First-principles data

Task: estimate the PBEsol result for tetragonal Sr$_{4}$SnP (space group P4/mmm, #123).
Answer: bulk modulus K 32 GPa

Q: What does PET-OMat-S (machine-learned potential) give for orthorhombic CsRb$_{3}$Ir$_{2}$Cl$_{2}$Br$_{10}$ (space group Pmm2, #25)?
A: The bulk modulus K is 10 GPa.